α-cristobalite SiO2(101) surface with 4.9 single silanols/nm², etch step (*NH)2(*O)SiF + HF(g) + NH3(g) → (*NH)2SiF2 + *OH + NH3(g) (HF breaking the Si-O back bond, with NH3 as the proton's relay; NH in place of two of the site's O neighbours), A_cell = 1.63 nm² / HSE06-D3(BJ)//r2SCAN+rVV10 with a ωB97M-V cluster correction (remark: r2SCAN+rVV10 missed its lab check on barriers; a higher saddle may lie on the way; the products lie above the transition state; the saddle covers only a later part of the step) / energy of the transition state with respect to the infinitely separated reactants -0.36 eV
MoI4 adsorbed on Mo(110) precovered with 14.3 Zn per nm², 1.12 nm² cell / rev-vdW-DF2 / adsorbate net charge from Bader charge analysis -0.97 e / adsorbate-induced work function change 0.08 eV / highest harmonic vibrational frequency of the adsorbate 174 cm⁻¹
Hf–O bond cleavage in Hf(OH)3-OHf(OH)3 (a cluster model of HfO2) by H2O2 in aqueous solution with the reagent's O–O bond left intact, 3 added explicit waters, c(etchant) = 1 mol/L, via initial addition of the new group to the metal / LC-ωPBE-D3(BJ)/SMD//B3LYP-D4 (remark: this method missed its lab check; in ωB97M-V/SMD it lies below a neighboring minimum, so is no barrier from that side; includes the metal's uptake of water; the metal may hold too few waters; forms with a further bridge, which can be much lower, were left out) / Gibbs energy ΔG of transition state 2 (transfer of hydrogen) relative to the infinitely separated reactants at 25 °C -104.6 kJ/mol / ΔG‡ for H transfer via TS3 measured from the separated reactants at 25 °C -119.8 kJ/mol
aqueous oxidation of the Si-P bond of Si(OH)3-PH2 (a cluster model of phosphorus-doped silicon) by HO2⁻, multistep oxidation in 1 M etchant with 3 extra explicit solvent waters / DLPNO-CCSD(T)/CBS//B3LYP-D4 plus ωB97M-V/SMD solvation (remark: this method missed its lab check) / reactant-complex free energy at 25 °C, referenced to the free reactants -19.6 kJ/mol / free energy of the Si–O bond-forming transition state TS1 relative to the isolated reactants at 25 °C 20.8 kJ/mol / free energy of intermediate 1 (adduct) at 25 °C with respect to the separated reactants 1.2 kJ/mol / Gibbs free energy of TS2 (Si–P bond cleavage) relative to the separated reactants at 25 °C 15.4 kJ/mol / Gibbs free energy of the second intermediate (bond cleaved, new group on the central atom) relative to the separated reactants at 25 °C -19.8 kJ/mol / ΔG_TS3 (relative to separated reactants, P-O formation, O-O cleavage, T = 25 °C) 20.4 kJ/mol
NiSi (space group Pnma), randomly placed W atoms on Ni sites, 12.0 per 100 lattice sites, or 24% of the Ni sites / LDA on PBEsol geometries (remark: a cell changed shape, which a film might not allow) / density of states at the Fermi level 0.39 states/(eV atom)
the reaction Ti(CH3)2Cp2* → Ti(cyclo[CCHCHCHCH])(CH3)2(Cp)* + H* on Si/Ti-terminated C54-TiSi2(131) (axes a < b < c) / RPBE//rev-vdW-DF2 (remark: this method puts whole depositions too far uphill; an adsorbate's ring lies on the surface, and has nearly left its metal) / ΔE_r (each adsorbed species calculated separately) 0.65 eV
cleavage of the Zr–O bond of the zirconium silicate cluster model ZrF3-OSi(OH)3 by HF2⁻ in water, 3 added explicit waters, c(etchant) = 1 mol/L, via initial addition of the new group to the metal / r2SCAN-D4/SMD//B3LYP-D4 (remark: this method missed its lab check; in ωB97M-V/SMD it lies below a neighboring minimum, so is no barrier from that side; includes the metal's uptake of water; the metal may hold too few waters; forms with a further bridge, which can be much lower, were left out) / ΔG‡ for H transfer via TS3 measured from the separated reactants at 25 °C -130.6 kJ/mol
[Y(C5H7O2)(OH)(H2O)5]⁺(aq), square antiprismatic, singlet, ligand bound by 2 carbonyl O; ligand, in any protonation state: acetylacetonate / ωB97M-V/SMD//B3LYP-D4 with no outer waters / net atomic charge of yttrium from intrinsic atomic orbitals 1.36 e / intrinsic atomic orbital charge on the acetylacetonate ligand -0.51 e / average intrinsic atomic orbital (IAO) charge per coordinated water molecule 0.15 e / net IAO charge on coordinated hydroxide -0.61 e / most positive H atomic charge (IAO) 0.429 e
zircon (ZrSiO4), Y_Zr–P_Si complex, Q = +1, S = 1/2, point group ~Cs / r2SCAN on HSE06 geometries / integrated spin density summed over all O sites 1.06 electrons / integrated spin density summed over all P sites 0.00 electrons / integrated spin density summed over all Si sites -0.03 electrons / integrated spin density summed over all Y sites 0.00 electrons / integrated spin density summed over all Zr sites -0.03 electrons
beta-Si3N4 (space group P63/m), Mg on Si's site next to interstitial O, charge -1, spin 1/2, about Cs symmetry, nucleus: Mg with 4 N at 1.91 to 2.22 Å and 1 O at 2.25 Å, part of the defect, 2.25 Å from the atom with the most spin / hybrid DFT (HSE06) (remark: the isotropic part lacks core polarization) / A_iso(²⁵Mg) 2.33 MHz / anisotropic ²⁵Mg hyperfine coupling constant b (A∥ = a + 2b) -0.17 MHz
gas-phase silylation TS for CoCl2 + SiH2Cl2 → Co(SiHCl2)Cl + HCl, multiplicity 4 / ωB97X-D3(BJ) / breaking Co–Cl bond length 2.49 Å / MBO of the breaking Co–Cl bond 0.34 / breaking H–Si bond length 3.68 Å / MBO of the breaking H–Si bond 0.00 / Co···Si separation in the nascent bond 3.23 Å / MBO(Co···Si) for the bond being formed 0.05
BCl3 on GaN(10-10) (F on every top Ga, H on every top N, one each), not dissociated, surface concentration 1.01E14 cm-2 / r2SCAN+rVV10 (remark: at best metastable, as a reacted form is lower in r2SCAN+rVV10) / surface distortion energy 0.01 eV / E_def(adsorbate) 0.02 eV / adsorbate-surface interaction energy E_int at the adsorbed geometry -0.56 eV / nonlocal correlation contribution to the adsorption energy (dispersion) -0.30 eV / zero-point vibrational energy difference upon adsorption 0.01 eV / highest harmonic wavenumber of the adsorbate 969 cm⁻¹
(111) surface of germanium with one H atop every top-layer Ge atom, etch step (*Ge)SiF3 + F(g) → *Ge• + SiF4(g) (F• breaking the last Si-Ge back bond, from the Si side), 1.25 nm² slab cell / rev-vdW-DF2//r2SCAN+rVV10 (remark: r2SCAN+rVV10 missed its lab check on barriers; its electronic state is in doubt; no saddle was found; semilocal DFT tends to lower or remove radicals' barriers) / overall activation barrier including product desorption (maximum energy increase from any state to a subsequent one) 0.15 eV
defect complex V_O + 2 H near the heterointerface of an amorphous HfO2 film on amorphous SiO2, 1.2 Å deep in a-HfO2, measured from interface 1 / TASK (remark: one site in one model; shallow levels aren't counted; the passivant doesn't stay bonded at the defect) / equilibrium trap charge state with E_F at E_v of a-HfO2 4 e / stable charge state with the Fermi level at the conduction band minimum of a-HfO2 0.00 e
clean (-111) face of HfO2 in the monoclinic phase, N atom (in C6H18N3Zr; bonded to 2 C and Zr) of the adsorbed product of the step Zr(NMe2)4 → Zr(NMe2)3* + NMe2*, adsorption density 0.76 nm⁻² / PBEsol ΔSCF on r2SCAN+rVV10 geometries (remark: not checked against measurements; the product may have lower forms) / change in N 1s binding energy from that of N bonded to 2 C and Zr in tetrakis(dimethylamino)zirconium vapour 0.22 eV
4H-SiC (space group P63mc), Al on Si's site next to B on Si's site, in its lowest form at each charge / hybrid DFT (HSE06) (remark: not checked against measurements) / V_rel (q = 0) 0.0 Å3 / dE_f/dε for biaxial strain in the (001) plane, tension positive, q = 0 -2 meV/% / minimum ∂E_form/∂ε over orientations, uniaxial tension along [100] with lateral relaxation, charge state 0 -3 meV/% / highest slope of formation energy vs. tensile strain among defect orientations, uniaxial stress along [100], charge 0 0 meV/%
MgZnSe2 (space group P-4m2), Er on Mg's site, an ordered alloy / DD-RSH-CAM / distance between Er and its nearest neighbor Se in the -1 charge state 2.69 Å / erbium displacement from the lattice site in the -1 charge state 0.35 Å
oxygen interstitial near the heterointerface of an amorphous HfO2 film on amorphous In2O3, 2.9 Å into amorphous In2O3 from interface 2, bonded to 1 Hf + 2 In at charge +1 and to 4 In at charge -2 / hybrid DFT (HSE06) (remark: one site in one model; the glass itself may hold the carrier; the defect moves or rebonds away from this site; a charge may be bound only by the small cell; this method missed its lab check; includes rebonding) / vertical trap level E_T − E_V(a-In2O3) for charge +1 → 0 2.60 eV / ionic relaxation energy in charge state 0 after a vertical transition from charge state +1 1.52 eV / vertical trap level E_T − E_V(a-In2O3) for charge 0 → +1 0.18 eV / ionic relaxation energy in charge state +1 after a vertical transition from charge state 0 0.90 eV / ΔQ = (Σ m_i ΔR_i²)^½ between charge states +1 and 0 4.4 amu^½ Å
surface reaction Pt(acac)2(ads) + H(ads) → Pt(acac)(ads) + Hacac(ads) on Pt(111), Hacac: acetylacetone (enol), acac: acetylacetonate / RPBE//rev-vdW-DF2 (remark: this method puts whole depositions too far uphill) / ΔE_r (each adsorbed species calculated separately) -0.61 eV
Si dangling bond with N_3 back-bonding and an added O, near the Si3N4/GaN interface on the polar faces, 1.0 Å inside the a-Si3N4 layer, measured from interface 2 with the N-face (000-1) of GaN / TASK (remark: one site in one model; a metastable level in HSE06; a lower structure may be missing; the passivant also bonds to other atoms; its rebonding leaves an atom further out short of a bond; the same calculation in HSE06 missed its lab check) / +1/0 CTL relative to the GaN VBM 2.15 eV
magnesium oxide (space group #225), Ti_Mg–F_O complex, charge +1, spin 1, about C4v symmetry / PBEsol on HSE06 geometries / integrated spin density summed over all F sites 0.06 electrons / integrated spin density summed over all Mg sites 0.08 electrons / integrated spin density summed over all O sites 0.24 electrons / integrated spin density summed over all Ti sites 1.61 electrons
O2 adsorbed on Al/Cu-terminated θ-CuAl2(101) / optB88-vdW//rev-vdW-DF2 (remark: the same calculation in rev-vdW-DF2 missed its lab check; some starts fell apart, so it may be short-lived) / chemisorption or physisorption energy (negative if bound) -3.22 eV / formation energy relative to H2O(g) and H2(g) 1.55 eV
nickel (space group #225), (335) slab, non-reconstructed, misoriented from the (111) plane / RPBE on rescaled PBEsol geometries (remark: not checked against measurements) / γ_surf 1.9 J m⁻²; vs experimental value: Ni (Fm-3m): mean surface energy 1.94 J/m² (at melting point, in vacuum, zero creep)
single Au adatom at a close-packed step on vicinal V(110) / transition-state theory on PBEsol (remark: the same calculation in r2SCAN+rVV10 missed its lab check on barriers; a lower route may have been missed) / Γ_hop per path for step descent at 25 °C 18 s⁻¹ / Γ_hop per path for step descent at 100 °C 2800 s⁻¹ / Γ_hop per path for step descent at 250 °C 850000 s⁻¹ / Γ_hop per path for step descent at 400 °C 2e+07 s⁻¹
Si dangling bond bonded to three C atoms near the interface between nitrided SiO2 and the polar faces of 4H-SiC, 0.7 Å into the 4H-SiC from interface 1, the Si face, (0001), of 4H-SiC against nitrided SiO2, total charge 0, reaction: Si• + H2S → Si-SH + H / r2SCAN+rVV10 (remark: one path at one site in one model; the bonds that change differ from those named; the end was held apart, and is no minimum; not checked against measurements) / energy change from the isolated neutral dangling bond and gaseous H2S to the final state 0.41 eV
zinc blende indium arsenide (space group #216), point defect Mn_In, defect charge -1, spin moment 5 μ_B, concentration 1·10²⁰ cm⁻³, neglecting scattering by free electrons and holes / HSE06 (partly with r2SCAN force constants) + T-matrix and Boltzmann transport (remark: the same calculation in r2SCAN missed its lab check on dopants that give free carriers; the defect's scattering is probably a little low; leaves out scattering by the defect's spin or reorientation; the change in the bonds probably reaches beyond the atoms calculated) / lattice thermal conductivity κ_L at 300 K including only the force-constant perturbation of the defect 21.9 W/m-K
monoclinic zirconia (space group #14), point defect W_Zr, charge 0, spin 1, about C1 symmetry, nucleus: Zr with 7 O at 2.06 to 2.26 Å, 3.45 Å from the atom with the most spin / hybrid DFT (HSE06) (remark: hardly checked against measurements for such a metal; the isotropic part lacks core polarization) / axial hyperfine parameter b of ⁹¹Zr (defined by A∥ = a + 2b) -0.36 MHz
the intermediate in the aqueous oxidation of the Si-H bond of SiH2(GeH3)-H (a cluster model of SiGe) by ClO⁻, 3 further explicit waters, etchant at 1 mol/L, multistep oxidation; at this point: adduct / B3LYP-D4/C-PCM / d(Si–H) for the bond to the leaving group 1.533 Å / interatomic distance between Si and O in the new bond 2.179 Å / angle of the new bond relative to the bond to the leaving group 177 deg
Ti(0001) slab with a single Ga-for-Ti substitution at 2.2 Å depth / r2SCAN+rVV10 on rescaled rev-vdW-DF2 geometries (remark: the same calculation in rev-vdW-DF2 missed its lab check on pure metals; magnetic, but relaxed without spin) / energy change on replacing one titanium atom with gallium drawn from gaseous GaH3 less 3/2 H2, the removed atom going to solid titanium -2.66 eV / E_seg (vs. equivalent site 4.5 Å deep, negative when this site is preferred) 0.20 eV
reaction CH4* → CH3* + H* on Al-terminated γ-TiAl(110) precovered with 10.2 CH3 per nm², slab cell with a surface area of 1.37 nm² / optB88-vdW//rev-vdW-DF2 (remark: the same calculation in rev-vdW-DF2 missed its lab check on clean surfaces' barriers; the surface itself rearranges; the layer rearranges into a lower form than its reference; the layer has a lower arrangement that the search missed; counts from the reactant's rearranged layer; may include a further rebuilding of the surface) / E_a from the adsorbed reactant 2.34 eV
MFM capacitor at V = 0 (film: Pca21 Hf0.5Zr0.5O2 (001), both electrodes: RuO2 (100) with O termination), 8 cation planes thick, ordered alloy, rutile RuO2 strained to fit the film, abrupt single-domain model, polarization counted from cubic fluorite, with 1/2 H added for each outermost cation at its top interface, polarized toward the top interface / PBEsol on r2SCAN+rVV10 geometries (remark: the same calculation in HSE06 missed its lab check; an electrode reconstructed; sensitive to spin) / Φ_n (P pointing away from the interface) 3.11 eV / electron barrier Φ_e at the interface with positive bound polarization charge 1.89 eV / Schottky barrier for holes Φ_Bp (P away from the contact) 0.92 eV / hole barrier height for polarization directed toward the interface 2.14 eV
Rh(CH2CHCH2)(CO)2(a) → Rh(CH2CHCH2)(CO)(a) + CO(a) on hydrogen-precovered rhodium (211) at 11.2 H nm⁻², slab cell with a surface area of 1.07 nm² / harmonic transition-state theory on rev-vdW-DF2 (remark: this method missed its lab check on clean surfaces' barriers; may be too fast, as any rise to the separated fragments isn't counted) / log10 of the rate constant of the forward reaction in s⁻¹ at 200 °C 10.7 / log10 of the rate constant of the forward reaction in s⁻¹ at 300 °C 11.1 / log10 of the rate constant of the forward reaction in s⁻¹ at 400 °C 11.4 / log10 of the unblocked reaction probability per gas-surface encounter at 300 °C (no blocking by the layer) 0.0